Relaxed structures from a DFT study of the reaction Al(CH3CH(CH2)CH3)3* → Al(CH3CH(CH2)CH3)2* + CH3CH(CH2)CH3* on Al/Ni-terminated NiAl(110) precovered with 1.8 CH2CHCH2 per nm²

They can include metastable forms and reference structures, such as a clean host or a free molecule. Learned potentials proposed many of the starting structures, and made any amorphous part.

A slab (Al56C9H15Ni56), relaxed in rev-vdW-DF2 with the first 56 atoms held:
136
Lattice="14.112 0 0 -4.704 11.6418 0 0 0 25" pbc="T T F"
Ni 0 0 6
Ni 7.056 0 6
Al 4.704 0.832 6
Al 11.76 0.832 6
Ni 2.352 1.663 6
Ni 9.408 1.663 6
Al 0 2.495 6
Al 7.056 2.495 6
Ni 4.704 3.326 6
Ni 11.76 3.326 6
Al 2.352 4.158 6
Al 9.408 4.158 6
Ni 0 4.989 6
Ni 7.056 4.989 6
Al -2.352 5.821 6
Al 4.704 5.821 6
Ni 2.352 6.652 6
Ni 9.408 6.652 6
Al 0 7.484 6
Al 7.056 7.484 6
Ni -2.352 8.316 6
Ni 4.704 8.316 6
Al 2.352 9.147 6
Al 9.408 9.147 6
Ni 0 9.979 6
Ni 7.056 9.979 6
Al -2.352 10.81 6
Al 4.704 10.81 6
Ni 3.528 0 8.037
Ni 10.584 0 8.037
Al 1.176 0.832 8.037
Al 8.232 0.832 8.037
Ni 5.88 1.663 8.037
Ni 12.936 1.663 8.037
Al 3.528 2.495 8.037
Al 10.584 2.495 8.037
Ni 1.176 3.326 8.037
Ni 8.232 3.326 8.037
Al -1.176 4.158 8.037
Al 5.88 4.158 8.037
Ni 3.528 4.989 8.037
Ni 10.584 4.989 8.037
Al 1.176 5.821 8.037
Al 8.232 5.821 8.037
Ni -1.176 6.652 8.037
Ni 5.88 6.652 8.037
Al 3.528 7.484 8.037
Al 10.584 7.484 8.037
Ni 1.176 8.316 8.037
Ni 8.232 8.316 8.037
Al -1.176 9.147 8.037
Al 5.88 9.147 8.037
Ni -3.528 9.979 8.037
Ni 3.528 9.979 8.037
Al 1.176 10.81 8.037
Al 8.232 10.81 8.037
Ni 0.003 0.007 10.028
Ni 7.055 0.012 10.036
Al 2.358 4.173 10.038
Ni -0.006 5.005 10.045
Ni 7.056 4.966 10.039
Ni 9.402 6.641 10.045
Ni 2.349 6.661 10.038
Al 7.04 7.474 10.046
Ni 4.696 8.331 10.043
Al 2.357 9.143 10.04
Al 9.401 9.15 10.03
Ni -0.006 9.979 10.042
Ni 7.04 9.986 10.037
Al 4.694 0.822 10.135
Al 11.767 0.842 10.131
Ni 2.352 1.659 10.068
Ni 9.413 1.655 10.06
Al -0.028 2.481 10.084
Al 7.037 2.477 10.091
Ni 4.725 3.303 10.066
Ni 11.746 3.339 10.092
Al 9.411 4.181 10.085
Al -2.351 5.848 10.121
Al 4.706 5.825 10.06
Al -0.023 7.469 10.105
Ni -2.338 8.336 10.053
Al -2.326 10.839 10.093
Al 4.721 10.826 10.092
Ni 8.199 3.33 11.991
Ni 1.188 3.368 11.962
Al -1.124 4.174 12.047
Ni 3.555 5.017 11.994
Ni 5.869 6.665 12.001
Ni 1.202 8.318 11.976
Ni 8.178 8.293 11.967
Ni -3.544 10.007 11.964
Ni 3.527 9.966 11.982
Al 8.215 0.833 12.134
Al 1.117 0.864 12.104
Al 3.473 2.576 12.096
Al 10.507 2.57 12.081
Al 1.229 5.825 12.144
Al 10.505 7.578 12.066
Al -1.174 9.171 12.117
Al 1.23 10.749 12.072
Al 8.259 10.738 12.064
Ni 10.607 -0.001 12.189
Ni 5.843 1.642 12.198
Al 5.876 4.19 12.172
Ni 10.601 5.066 12.189
Al 8.202 5.822 12.165
Al 3.529 7.494 12.208
Al 5.866 9.137 12.164
Ni 3.521 0.032 12.285
Ni 12.857 1.716 12.288
Ni -1.191 6.686 12.281
C 10.988 0.114 14.199
C 4.209 1.012 14.233
C 5.633 1.308 14.21
C 11.701 1.385 14.222
C 10.865 5.417 14.19
C -1.82 5.73 14.221
C 13.107 1.535 14.331
C -1.268 7.03 14.331
C -1.068 11.36 14.332
H 3.542 1.866 14.432
H 11.087 2.276 14.429
H -1.139 4.89 14.425
H 6.264 0.489 14.583
H 13.685 0.657 14.636
H 10.232 6.231 14.57
H -1.939 7.841 14.633
H -0.408 10.54 14.636
H 6.876 10.912 14.579
H 10.001 0.14 14.671
H 5.908 2.258 14.679
H -0.607 2.48 14.708
H 10.601 4.476 14.686
H -0.243 7.131 14.692
H -2.09 11.274 14.706
